## 1T-titanium diselenide
r2SCAN+rVV10 results
density of states within about 0.2 eV of the Fermi level: 0.199 states/eV per atom
mean Fermi velocity: 3.448 10⁵ m/s

## hexagonal MoRu (P-6m2), biaxially strained by -3.6% in the (0001) plane
PBE results
density of states within about 0.2 eV of the Fermi level: 0.791 states/eV per atom
mean Fermi velocity: 5.864 10⁵ m/s
energy relative to the unstrained cell: 77.01 meV/atom
mean in-plane stress, positive in tension: -25.08 GPa

## orthorhombic HfNi4Si4Zr (Cmmm), -0.5% [010] uniaxial strain
PBEsol results
density of states within about 0.2 eV of the Fermi level: 0.522 states/eV per atom
energy relative to the unstrained cell: 0.173 meV/atom
uniaxial stress, positive in tension: -0.867 GPa

## hexagonal AuO2Tl (P63/mmc)
PBE results
remark: doubtful
density of states within about 0.2 eV of the Fermi level: 0.299 states/eV per atom

## hexagonal HfN2Zr (P-6m2), biaxially strained by +1.5% in the (10-10) plane
vdW-DF-C09 results
density of states within about 0.2 eV of the Fermi level: 0.279 states/eV per atom
energy relative to the unstrained cell: 9.330 meV/atom
mean in-plane stress, positive in tension: 8.170 GPa

## orthorhombic PdPtSi2 (Pmc21), +2% [001] uniaxial strain
revTPSS results
density of states within about 0.2 eV of the Fermi level: 0.249 states/eV per atom

## rhombohedral CoNi2Ru (R-3m)
LAK results
density of states within about 0.2 eV of the Fermi level: 1.120 states/eV per atom
mean Fermi velocity: 3.442 10⁵ m/s
spin polarisation near the Fermi level: -42.06 %
largest spin moment on one atom: 2.026 μB

## LuNi2 Laves phase (Fd-3m), +1.6% uniaxial strain along [001]
optB88-vdW results
density of states within about 0.2 eV of the Fermi level: 0.643 states/eV per atom

## Zr3VC4 (Pm-3m), -2% biaxial strain in the (110) plane
WC results
density of states within about 0.2 eV of the Fermi level: 0.343 states/eV per atom

## tetragonal MoNbSi6W (I4mm)
r2SCAN results
density of states within about 0.2 eV of the Fermi level: 0.200 states/eV per atom

## AuO2 (Fmmm), started as Fmmm (form 1)
optB88-vdW results
density of states within about 0.2 eV of the Fermi level: 0.935 states/eV per atom
mean Fermi velocity: 2.186 10⁵ m/s

## In2AlAsSb2 (F222), +3% biaxial strain in the (001) plane
LDA results
density of states within about 0.2 eV of the Fermi level: 0.416 states/eV per atom

## LaLu3S4 (Pm-3m)
LDA results
remark: doubtful
density of states within about 0.2 eV of the Fermi level: 0.460 states/eV per atom

## hcp Ru (P63/mmc)
RPBE results
density of states within about 0.2 eV of the Fermi level: 0.839 states/eV per atom
mean Fermi velocity: 6.541 10⁵ m/s

## rhombohedral Ag3AuIn (R3m), biaxially strained by +1.5% in the (0001) plane
WC results
density of states within about 0.2 eV of the Fermi level: 0.321 states/eV per atom

## CsCl-type lithium auride (Pm-3m), under biaxial strain of +3% in the (111) plane, other dimensions fixed
PBE results
density of states within about 0.2 eV of the Fermi level: 0.233 states/eV per atom
mean Fermi velocity: 11.12 10⁵ m/s